formula  case  method  Wiberg bond index (WBI) for the Mo-O bond to the departing group  IAO-derived charge of the molybdenum center [e]  IAO partial charge of the leaving oxygen atom [e]
third intermediate of the wet etch of MoO3 by aqueous HF2⁻, for cleavage of the Mo-O bond of the cluster MoO2(OH)-OMoO2OH  4 further explicit waters, etchant at 1 mol/L, a path on which the metal first binds the new group; at this point: with the bond whole and a new group other than water on the metal  ωB97M-V/SMD//B3LYP-D4  0.21  1.96  -0.84